Simulation summary

- Ga6PNSb4 in C222: DFT-LDA density of states within about 0.4 eV of the Fermi level 0.194 states/eV per atom, energy of mixing from Ga3NSb2 and Ga3PSb2 in the I-4m2 structure -18.82 meV/atom
- Ti2WMoS2Se6 in Pmm2, +2% biaxial strain parallel to (010): v2-sregTM density of states within about 0.4 eV of the Fermi level 0.555 states/eV per atom
- ZrTi4Mn in P-1: HSE density of states within about 0.4 eV of the Fermi level 0.534 states/eV per atom
- Sc2Pd2Zn in C2/m: AM05 density of states within about 0.4 eV of the Fermi level 0.718 states/eV per atom
- Zn2YSi2 in P4/mmm: HSE12 density of states within about 0.4 eV of the Fermi level 0.221 states/eV per atom, highest zone-centre vibration of the computed cell 504.1 cm⁻¹
- BaPdGe3 in Fmm2: HSE density of states within about 0.4 eV of the Fermi level 0.296 states/eV per atom, highest zone-centre vibration of the computed cell 212.2 cm⁻¹
- AgAuSb in P4/nmm: r²SCAN density of states within about 0.4 eV of the Fermi level 0.296 states/eV per atom, highest zone-centre vibration of the computed cell 154.5 cm⁻¹
- Mg2Y2Ag3Au in I4mm: HSE density of states within about 0.4 eV of the Fermi level 0.455 states/eV per atom, highest zone-centre vibration of the computed cell 209.9 cm⁻¹, energy of mixing from MgYAu2 and MgYAg2 in the P4/mmm structure -6.722 meV/atom
- Cs2CoF6 in Fm-3m: PBEsol+SOC density of states within about 0.4 eV of the Fermi level 0.482 states/eV per atom, largest spin moment on one atom 0.799 μB, largest orbital moment on one atom, in size 0.204 μB
- Si5C in P-6m2, -2% uniaxial strain along [1-100]: GGA-PBEsol density of states within about 0.4 eV of the Fermi level 0.161 states/eV per atom, energy relative to the unstrained cell 2.617 meV/atom, uniaxial stress, positive in tension -2.662 GPa
- Hf2Zr2Co4ZnCd in C2: r²SCAN density of states within about 0.4 eV of the Fermi level 0.818 states/eV per atom, highest zone-centre vibration of the computed cell 248.8 cm⁻¹, energy of mixing from HfZrCo2Zn and HfZrCo2Cd in the Imm2 structure 1.221 meV/atom
- SrAg3Ga2 in P6/mmm: SCAN+rVV10 density of states within about 0.4 eV of the Fermi level 0.405 states/eV per atom
- Mn2WCo3Pt3Ni3 in P-1: WC density of states within about 0.4 eV of the Fermi level 1.011 states/eV per atom, spin polarisation near the Fermi level -5.32 %, largest spin moment on one atom 3.518 μB
- HfTe3 in P2_1/m: HSE06+D3(BJ) density of states within about 0.4 eV of the Fermi level 0.243 states/eV per atom
- Sc4Au6CuPd in I4mm: SCAN density of states within about 0.4 eV of the Fermi level 0.366 states/eV per atom
- WGe5C6 in C222: BLYP density of states within about 0.4 eV of the Fermi level 0.301 states/eV per atom
- Ru2NiAl3 in P4/mmm: OFR2 density of states within about 0.4 eV of the Fermi level 0.583 states/eV per atom
- Ta3Co3Rh2 in Amm2: r2SCAN+rVV10 density of states within about 0.4 eV of the Fermi level 0.800 states/eV per atom, energy of mixing from Ta3Rh5 and Ta3Co5 in the Cmmm structure 29.20 meV/atom
- Ta4SiC in P2/m: MS-PBEl density of states within about 0.4 eV of the Fermi level 0.429 states/eV per atom, energy of mixing from Ta2C and Ta2Si in the P-3m1 structure 187.7 meV/atom
- BaCuAgVS4 in C2: r²SCAN density of states within about 0.4 eV of the Fermi level 0.258 states/eV per atom, spin polarisation near the Fermi level 89.91 %, highest zone-centre vibration of the computed cell 422.1 cm⁻¹, largest spin moment on one atom 1.040 μB
- WRh2Cu in Fmmm: vdW-DF3-opt1 density of states within about 0.4 eV of the Fermi level 0.504 states/eV per atom
- LiNi2Ge in Immm: HISS density of states within about 0.4 eV of the Fermi level 0.396 states/eV per atom
- B7N6Sb in R3m: rSCAN density of states within about 0.4 eV of the Fermi level 0.057 states/eV per atom
- HfMo4Se9Te in P3m1: HSE density of states within about 0.4 eV of the Fermi level 0.407 states/eV per atom